crystal	space group	system	theory	remark	result
trigonal NaPr9Si6O24S2	P3, #143	-	the study of doping limits (r2SCAN, against HSE06's band edges)	-	n-type doping limit (E_CBM − EF) 0.69 eV; p-type Fermi level limit above Ev 1.58 eV
(001)-oriented tetragonal intermetallic TaCd6Al2 surface	I4/mmm, #139	-	the study of adsorption in HSE06 (starting from r2SCAN's structures)	-	adsorption energy E_ads of O at the HSE06 level 1.38 eV
cubic scandium aluminum oxide Sc3AlO6	Ia-3, #206	-	HSE	-	net magnetic moment μ 0.00 Bohr magnetons per atom
MnInCr4Se8	F-43m	-	r²SCAN	-	incompressibility 69 GPa
(100)-oriented monoclinic scandium gallium aluminum oxide ScGaAl2O6 surface	P21/m, #11	-	the study of adsorption in HSE06+D4 (starting from r2SCAN's structures)	-	HSE06+D4 adsorption energy of fluorine 2.29 eV
orthorhombic tungsten rhenium silicide W4ReSi10	Immm, #71	-	r²SCAN	-	ρ 9.98 g cm⁻³; energy above the convex hull of competing phases 31 meV per atom; cohesive energy Ec 6.04 eV/atom; density of states at the Fermi level 0.19 per eV per atom
cubic lithium protactinium oxide Li3PaO4	Pm-3n, #223	-	r²SCAN	-	calculated electronic band gap 2.27 eV
orthorhombic sodium nickel cobalt oxide NaNi2CoO4	Cmmm, #65	-	r2SCAN+U+rVV10	-	ΔEf -1.38 eV/atom
CrFe2	P-3m1	(10-12) surface	r²SCAN	-	E_vac − EF 4.34 eV
(111)-oriented tetragonal Ag8PbMg25In6Te40 surface	P-4, #81	-	r2SCAN+rVV10	may be polar	surface energy σ 0.50 J/m^2
monoclinic strontium yttrium thorium telluride SrY2ThTe6	C2/m, #12	-	r2SCAN+rVV10	-	mean atomic volume 37.0 Å³ per atom
(001)-oriented tetragonal intermetallic HfRuIrIn surface	P42/mmc, #131	-	r²SCAN	-	E_vac − EF 3.93 eV